Crystal & Space group & Method & Remark & m$_e$* [mₑ] \\
\hline
RbK3Cu4O4 & Imm2 & GGA-PBEsol & doubtful & 1.17 \\
GaRhF6 & R-3 & HSE06 & - & 1.61 \\
Ca$_4$AsTe$_2$Cl & I4/mmm, no. 139 & BLYP & doubtful & 0.40 \\
Rb$_2$NaAgTiS$_4$ & C222, no. 21 & LDA & - & 1.19 \\
KCdTlCl$_6$ & P312, no. 149 & r²SCAN+SOC & - & 0.92 \\
Na$_2$La$_2$SSe$_3$ & P3m1, no. 156 & GGA-PBEsol & - & 0.63 \\
Ca2BiTaO6 & R-3 & GGA-PBEsol & - & 0.82 \\
MgGeS2 & P63mc & rVV10 & - & 0.41 \\
Pb$_6$CdSe$_7$ & I4/mmm, no. 139 & GGA-PBEsol & - & 0.15 \\
Tl$_2$PbI$_3$Cl & Cm, no. 8 & r²SCAN & - & 0.54 \\
CaIn$_2$O$_4$ & Cmcm, no. 63 & r²SCAN+D4 & - & 0.27 \\
Ca$_2$SnGeP$_4$ & I$\bar{4}$, no. 82 & HSE06 & - & 1.18 \\
Na2TlPO4 & I-42m & mBJ & - & 0.81 \\
Ga$_2$B$_2$AsPSb$_2$ & C2, no. 5 & r²SCAN & - & 0.29 \\
CdHg$_3$ZnS$_5$ & R3m, no. 160 & r²SCAN+D3(BJ) & - & 0.06 \\
RbKNa2Se2 & P4mm & PBEsol+D3(BJ)-ATM & - & 0.24 \\